compound; system; functional; remark; result
OH-terminated α-quartz SiO2(0001) (geminal silanols, 9.7 OH/nm²); etch step (*O)2SiF2 + HCl(g) + H2O(g) → (*O)SiClF2 + *OH + H2O(g) (HCl breaking the Si-O back bond, with H2O as the proton's relay), cell area 1.44 nm²; r2SCAN+rVV10; -; "highest occupied level of the slab (before the step, relative to vacuum) -8.17 eV; lowest unoccupied level of the slab (before the step, relative to vacuum) -1.95 eV; highest occupied level of the slab (after the step, with any gaseous product gone, relative to vacuum) -8.16 eV; lowest unoccupied level of the slab (after the step, with any gaseous product gone, relative to vacuum) -1.90 eV"
β-Si3N4(0001) with 6.0 OH and 6.0 NH per nm²; etch step (*N)2(*NH)SiF + HCl(g) → (*N)(*NH)SiClF + *NH (HCl breaking the Si-N back bond (to *N)), 1.50 nm² cell; r2SCAN+rVV10; "one edge is a state of the slab's back; the surface is metastable, as it has a lower form"; "highest occupied level of the slab (before the step, relative to vacuum) -6.56 eV; lowest unoccupied level of the slab (before the step, relative to vacuum) -1.94 eV"
amorphous Al2O3 film surface with an areal OH density of 7.2/nm²; full inhibitor layer of pyridine (bound by pyridine → pyridine*), supercell area 1.11 nm², surface density 0.9 molecules per nm²; r2SCAN+rVV10; "one more molecule would fit; one patch of a glass that a learned potential made; the slab has a lower form"; "highest occupied level of the slab (relative to vacuum) -5.70 eV; lowest unoccupied level of the slab (relative to vacuum) -2.05 eV"
hydroxylated monoclinic ZrO2(-111), with 4.5 bridging OH per nm²; reaction O-H* + InMe3 → O-InMe2* + CH4 (first ligand exchange), cell area 1.33 nm²; r2SCAN+rVV10; -; "highest occupied level of the slab (after the step, with any gaseous product gone, relative to vacuum) -6.17 eV; lowest unoccupied level of the slab (after the step, with any gaseous product gone, relative to vacuum) -2.02 eV; change in the cell's outward dipole (after the step, with any gaseous product gone, from the surface before the step) 0.07 e Å"
hydroxylated monoclinic HfO2(-111) surface bearing 2.3 terminal OH/nm² and 2.3 bridging OH/nm², after 4.6 OH/nm² were substituted by Cl; 1.31 nm² supercell; HSE06//r2SCAN+rVV10; -; "highest occupied level of the slab (relative to vacuum) -8.21 eV; lowest unoccupied level of the slab (relative to vacuum) -2.78 eV"
silicon (100) surface in the 2×1 reconstruction with one fluorine atom at each end of every dimer; "etch step (*Si)2(*SiF)SiF + F2(g) → (*Si)2SiF2 + *SiF2 (F2 breaking the Si-Si dimer bond; biaxially strained by +2%), cell area 1.23 nm²"; r2SCAN+rVV10; its k-points omit Γ, so the gap may be too wide; "highest occupied level of the slab (before the step, relative to vacuum) -6.90 eV; lowest unoccupied level of the slab (before the step, relative to vacuum) -5.51 eV; highest occupied level of the slab (after the step, with any gaseous product gone, relative to vacuum) -6.87 eV; lowest unoccupied level of the slab (after the step, with any gaseous product gone, relative to vacuum) -5.44 eV"
chlorine-modified In2O3(111) (bixbyite, bare starting surface, 1.7 substitutions/nm², each replacing one O with 2 Cl); 1.78 nm² supercell; HSE06//r2SCAN+rVV10; -; "highest occupied level of the slab (relative to vacuum) -7.86 eV; lowest unoccupied level of the slab (relative to vacuum) -5.38 eV"
initially bare GaAs(110), after adsorbing 4.4 Cl per nm²; 1.35 nm² cell; HSE06//r2SCAN+rVV10; "a rebuilt layer, which a real surface needn't reach; r2SCAN+rVV10 missed its lab check on level shifts"; "highest occupied level of the slab (relative to vacuum) -6.28 eV; lowest unoccupied level of the slab (relative to vacuum) -4.62 eV"
AlN(10-10), with one NH2 on each top Al and one H on each top N; "reaction N-AlMe2* + N → N-AlMe(CH2)* + NH (hydrogen abstraction by a radical; following N-H* + AlMe3 → N-AlMe2* + CH4; the grafted Al is bonded to one N and one NH2 of the surface), 0.93 nm² cell"; r2SCAN+rVV10; -; "highest occupied level of the slab (before the step, relative to vacuum) -5.53 eV; lowest unoccupied level of the slab (before the step, relative to vacuum) -1.35 eV; change in the cell's outward dipole (at the transition state, from the surface before the step) -0.19 e Å"
bare r-TiO2(110) (r = rutile); 1.15 nm² supercell; HSE06-D3(BJ)//r2SCAN+rVV10; "one edge is a state of the slab's back; sensitive to the slab's thickness"; "highest occupied level of the slab (relative to vacuum) -8.27 eV; lowest unoccupied level of the slab (relative to vacuum) -4.84 eV"
a-InGaZnO4 surface with an areal OH density of 6.9 × 10¹⁴ cm⁻²; reaction O-H* + InCl3 → O-InCl2* + HCl (first ligand exchange), cell area 1.16 nm²; r2SCAN+rVV10; one patch of a glass that a learned potential made; "highest occupied level of the slab (before the step, relative to vacuum) -5.86 eV; lowest unoccupied level of the slab (before the step, relative to vacuum) -3.99 eV; change in the cell's outward dipole (at the transition state, from the surface before the step) -0.50 e Å"
germanium (100) surface in the 2×1 reconstruction with one hydrogen atom at each end of every dimer; "etch step (*Ge)GeH3 + H(g) → *Ge• + GeH4(g) (H• breaking the last Ge-Ge back bond; once the site has reacted with 2 H2), cell area 1.28 nm²"; r2SCAN+rVV10; its k-points omit Γ, so the gap may be too wide; "highest occupied level of the slab (before the step, relative to vacuum) -4.96 eV; lowest unoccupied level of the slab (before the step, relative to vacuum) -3.47 eV"
bare MgO(100); "etch step *Mg + *OH + HCl(g) → *Mg-Cl + H2O(g) (HCl turning OH into H2O; once the site has reacted with 1 HCl), 1.41 nm² cell"; r2SCAN+rVV10; -; "highest occupied level of the slab (before the step, relative to vacuum) -6.33 eV; lowest unoccupied level of the slab (before the step, relative to vacuum) -2.18 eV; change in the cell's outward dipole (at the transition state, from the surface before the step) -0.41 e Å"
clean (100) surface of CaO; 1.37 nm² supercell; HSE06-D3(BJ)//r2SCAN+rVV10; -; "highest occupied level of the slab (relative to vacuum) -4.85 eV; lowest unoccupied level of the slab (relative to vacuum) -0.83 eV"
Cu2O(100) with 5.6 bridging OH/nm² (model of native copper oxide); inhibitor layer of ethanol (bound by EtOH + OH* → C2H5O* + H2O), supercell area 1.43 nm², surface density 0.7 molecules per nm²; r2SCAN+rVV10; -; "highest occupied level of the slab (relative to vacuum) -4.05 eV; lowest unoccupied level of the slab (relative to vacuum) -2.90 eV"
hydrogen-covered Si(001) (2×1 reconstruction, lateral strain +1.5%); neutral Sn atom on Si's site, cell area 2.44 nm²; r2SCAN+rVV10; its k-points omit Γ, so the gap may be too wide; "highest occupied level of the slab (with Sn in the fourth atomic layer (between the dimer rows), relative to vacuum) -5.00 eV; lowest unoccupied level of the slab (with Sn in the fourth atomic layer (between the dimer rows), relative to vacuum) -3.72 eV; highest occupied level of the slab (with Sn in the fourth atomic layer (under a dimer row), relative to vacuum) -5.01 eV; lowest unoccupied level of the slab (with Sn in the fourth atomic layer (under a dimer row), relative to vacuum) -3.73 eV"